DFT-r2SCAN gives the lithium indium gallium oxide Li2InGaO4 (P-3m1) a hole effective mass (harmonic mean over directions) of 1.476 mₑ. rev-vdW-DF2 predicts that a sheet of MoSeTe (P-3m1) (3 layers) has a hole effective mass (harmonic mean over directions) of 0.878 mₑ. PBE+D3(BJ) predicts that WMoS4 (Cm) has a hole effective mass (harmonic mean over directions) of 0.670 mₑ. DFT (LDA) gives Cd2Zn3S4Se (R3m) a hole effective mass (harmonic mean over directions) of 0.269 mₑ.